Q: What does RPBE give for CrB-type AlZr (remark: not checked against measurements)?
A: The squared Drude plasma energy (along a) is 33.0 eV², the squared Drude plasma energy (along b) is 9.78 eV² and the squared Drude plasma energy (along c) is 11.4 eV².

Task: estimate the r²SCAN + spin-orbit coupling result for C15 Mo2Zr (remark: not checked against measurements).
Answer: squared Drude plasma energy 25.8 eV²

Task: estimate the DFT-r2SCAN result for S-Al2CuMg (remark: not checked against measurements).
Answer: squared Drude plasma energy (along a) 47.5 eV², squared Drude plasma energy (along b) 30.7 eV² and squared Drude plasma energy (along c) 50.5 eV²

Q: What does r²SCAN + spin-orbit coupling give for hcp Os (remark: not checked against measurements)?
A: The squared Drude plasma energy (along a) is 58.0 eV² and the squared Drude plasma energy (along c) is 83.3 eV².

Q: What does r²SCAN + spin-orbit coupling give for D022 Al3Hf (tetragonal D0_22-ordered, space group I4/mmm (No. 139)) (remark: not checked against measurements)?
A: The squared Drude plasma energy (along a) is 26.1 eV² and the squared Drude plasma energy (along c) is 22.2 eV².

Q: What does DFT-r2SCAN give for LuOs2Si2 in I4/mmm (remark: not checked against measurements)?
A: The squared Drude plasma energy (along a) is 20.1 eV² and the squared Drude plasma energy (along c) is 27.6 eV².

Q: What does DFT-PBEsol give for B2 PdSc (remark: not checked against measurements)?
A: The squared Drude plasma energy is 44.1 eV².

Task: estimate the RPBE result for CaCu5-type Cu5La (remark: not checked against measurements).
Answer: squared Drude plasma energy (along a) 15.2 eV² and squared Drude plasma energy (along c) 41.8 eV²